Calculated properties

| Formula | Space group | Case | Functional | Result | lab value |
|---|---|---|---|---|---|
| CuZn2AlS4 | I-4, no. 82 | temperature: 300 | r2SCAN | lattice thermal conductivity κ_L in the c direction at 300 K from the phonon BTE with the r2SCAN functional 12.13 W/mK | - |
| Na4Ca2MgGe2N6 | C2/m | temperature: 300 | r2SCAN | lattice thermal conductivity κ_L in the c direction at 300 K from the phonon BTE with the r2SCAN functional 5.10 W/mK | - |
| SrYScTe4 | Pnma, no. 62 | temperature: 300 | r2SCAN | lattice thermal conductivity κ_L in the c direction at 300 K from the phonon BTE with the r2SCAN functional 1.01 W/mK | - |
| CdAlSbTe | R3m, no. 160 | temperature: 300, grain: 2 | r2SCAN | lattice thermal conductivity κ_L in the c direction at 300 K from the phonon BTE with the r2SCAN functional 7.06 W/mK | - |
| CdZn2O3 | Cmc21 | temperature: 300, grain: 20 | r2SCAN | lattice thermal conductivity κ_L in the c direction at 300 K from the phonon BTE with the r2SCAN functional 13.56 W/mK | - |
| Ag2HgSiTe4 | I-4 | temperature: 300 | r2SCAN+rVV10 | lattice thermal conductivity κ_L in the c direction at 300 K from the phonon BTE with the r2SCAN functional 0.37 W/mK | - |
| Cd5OS4 | I-4, no. 82 | temperature: 300 | r2SCAN | lattice thermal conductivity κ_L in the c direction at 300 K from the phonon BTE with the r2SCAN functional 5.52 W/mK | - |
| zinc-blende CdS | F-43m | temperature: 300 | r2SCAN+rVV10 | lattice thermal conductivity κ_L in the c direction at 300 K from the phonon BTE with the r2SCAN functional 12.70 W/mK | CdS (wurtzite, P63mc): thermal conductivity = 0.2 W/(cm K), or 20 W/(m K) (along c) |
| ZnBeGe2N4 | Pc, no. 7 | temperature: 300 | r2SCAN | lattice thermal conductivity κ_L in the c direction at 300 K from the phonon BTE with the r2SCAN functional 45.27 W/mK | - |
| TiSn9O20 | Cmmm | temperature: 300 | r2SCAN | lattice thermal conductivity κ_L in the c direction at 300 K from the phonon BTE with the r2SCAN functional 29.60 W/mK; κ_L(isotopically pure)/κ_L(natural) − 1 (r2SCAN, 300 K) 3.68 % | - |
| TiSn4O10 | P42/mnm, no. 136 | temperature: 300 | r2SCAN | lattice thermal conductivity κ_L in the c direction at 300 K from the phonon BTE with the r2SCAN functional 21.64 W/mK | - |
| CuIn2AsTe2 | I-4m2 | temperature: 300 | r2SCAN+rVV10 | lattice thermal conductivity κ_L in the c direction at 300 K from the phonon BTE with the r2SCAN functional 6.62 W/mK; κ_L enhancement of the isotopically pure crystal over natural abundance at 300 K in r2SCAN with van der Waals interactions 0.96 % | - |